Simulation summary

Task: estimate the r2SCAN with semicore states result for an O atom (bonded to 3 Ga at 1.80 to 1.97 Å) in amorphous Ga-Zn oxide (Ga:Zn = 2:1) (defect-free, quenched sample 5) (remark: such values missed their lab check; a learned potential made the glass).
Answer: ¹⁷O quadrupole coupling constant (C_Q) 5.84 MHz

Task: estimate the LAK on r2SCAN geometries result for an O atom (bonded to 1 In and 2 Ga; 2.97 Å from the defect) at interstitial H (charge -1; as a hydroxyl; nearest metals Ga at 2.5 Å, In at 2.7 Å, In at 2.9 Å, In at 2.9 Å and In at 3.0 Å) in non-crystalline In–Ga–Zn oxide with [In]:[Ga]:[Zn] = 3:2:1 (remark: such values missed their lab check; a learned potential made the glass; it may ionize in a larger cell; metals trap two of the electrons, and in HSE06 such forms are almost never as stable as charge +1; includes a lasting rearrangement of the glass).
Answer: ¹⁷O quadrupole coupling constant (C_Q) 3.87 MHz

Task: estimate the LAK on r2SCAN geometries result for an O atom (bonded to 3 Ga; 2.49 Å from the defect) at an O vacancy holding one H (charge +1; as H on metal; the missing O was bonded to 2 In and 1 Ga; nearest metals Ga at 1.9 Å, In at 2.1 Å, In at 2.4 Å, Ga at 3.0 Å and In at 3.1 Å) in indium gallium oxide (amorphous, 2 In per 1 Ga) (remark: such values missed their lab check; a learned potential made the glass).
Answer: ¹⁷O quadrupole coupling constant (C_Q) 5.27 MHz

Q: What does LAK on r2SCAN geometries give for an O atom (bonded to 1 In, 1 Ga and 2 Zn; 3.75 Å from the defect) at interstitial H (charge -1; as H on metal; nearest metals Ga at 1.6 Å, Ga at 1.9 Å, Zn at 3.1 Å, In at 3.1 Å and Ga at 3.4 Å) in non-crystalline In–Ga–Zn oxide with [In]:[Ga]:[Zn] = 2:1:2 (remark: such values missed their lab check; a learned potential made the glass; usually not the lowest form at this charge; includes a lasting rearrangement of the glass)?
A: The ¹⁷O quadrupole coupling constant (C_Q) is -2.02 MHz.